Hf2Pt3Rh3 in Pmmm, No. 47 was studied in DFT-r2SCAN, where its wavelength of the dip in R(λ) equals 560 nm and its R_min at the reflectivity dip equals 46 %.
Cs3O3Sb in P213, No. 198 was studied in DFT-r2SCAN, where its r2SCAN gap without SOC equals 3.60 eV.
Within DFT-r2SCAN, NiRh3Ti4 in P4/mmm, No. 123 is found to have a ρ × λ (worst axis) of 8.06 ×10⁻¹⁶ Ω m².
NScZr in P3m1, No. 156 was studied in DFT-r2SCAN, where its bulk modulus B_0 equals 122 GPa.
Within DFT-HSE06, MgNiW2O8 in P1 is found to have a calculated band gap of 4.67 eV.
LaTaO4 in Pbca was studied in DFT-r2SCAN, where its La-site V_zz equals 16.3 ×10²¹ V/m², its asymmetry parameter of the electric field gradient at La equals 0.20, its La NQCC (absolute value) equals 81.2 MHz, its highest NQR transition frequency for La equals 17.3 MHz, its Ta-site V_zz equals -15.5 ×10²¹ V/m² and its asymmetry parameter of the electric field gradient at Ta equals 0.23.
Sc2PdB6 in Pbam was studied in DFT-r2SCAN, where its first-neighbor distance r(B–B) equals 1.70 Å, its shortest Pd–B bond length equals 2.30 Å and its shortest Sc–B bond length equals 2.49 Å.
AcAmZr2O7 in Imma was studied in r2SCAN shifted to the HSE06 gap, where its index of refraction along a at a wavelength of 589 nm equals 2.00, its refractive index for 589 nm light polarised parallel to the b-axis equals 2.06 and its n (E ∥ c, λ = 589 nm) equals 2.00.
CaTeO4 in P2/c was studied in DFT-r2SCAN, where its shortest Te–O bond length equals 1.84 Å and its shortest Ca–O bond length equals 2.28 Å.
Br2I4K2Tc in C2/m, No. 12 was studied in r2SCAN+rVV10, where its average Bader volume per K atom equals 23.0 Å3, its average Bader volume per Tc atom equals 15.2 Å3, its average Bader volume per I atom equals 46.3 Å3 and its average Bader volume per Br atom equals 35.9 Å3.
Mo3NaO8 in C2/m, No. 12 was studied in r2SCAN+U, where its V/N equals 15.3 Å3/atom.
Within DFT-r2SCAN, Pt14VW in P4/mmm, No. 123 is found to have an average Bader volume per V atom of 8.9 Å3, an average Bader volume per W atom of 12.1 Å3 and an average Bader volume per Pt atom of 15.8 Å3.
AgBiO4Zn in Imma, No. 74 was studied in DFT-r2SCAN, where its solar-weighted absorptance of an optically thick sample equals 81 %, its light transmittance τ_v of a 10 nm layer equals 71 %, its hyperbolic spectral bandwidth Δ(ħω) equals 0.00 eV and its average interband ε₂ between 800 and 2500 nm equals 4.1.
Within DFT-HSE06, AgBr5GeK2 in Cmc21, No. 36 is found to have a calculated E_g (direct) of 2.95 eV and a calculated E_g (with SOC) of 2.92 eV.
B2Se4Sr in R-3, No. 148 was studied in r2SCAN+rVV10, where its m_e* (∥ ab) equals 1.5 m_0 and its electron m* (∥ c) equals 1.3 m_0.
Within DFT-r2SCAN, C3Mo2Nb2 in C2/m, No. 12 is found to have a DOS at the Fermi level of 0.47 per eV per atom.